* GaTe, sheet: PBE+D3(BJ) conduction band minimum below the vacuum level 3.80 eV
* SnCdSe2, 2D form, in the SnHgSe2 lattice: r²SCAN (remark: doubtful) conduction band minimum below the vacuum level 3.80 eV
* ordered W0.5Mo0.5S2, 2D form, ε_biax = -0.75% in plane: GGA-PBE conduction band minimum below the vacuum level 3.98 eV
* GeGaSbTe4, sheet, +3.6% biaxial strain in its plane: GGA-PBE (remark: doubtful) conduction band minimum below the vacuum level 5.05 eV